First-principles data

Formula	Symmetry	Functional	Formation energy [eV/atom]
Br6 K2 Li1 Sc1	I4/m, #87	BEEF-vdW	-1.90
Cu2HgSnSeS2Te	Cm	r2SCAN	-0.31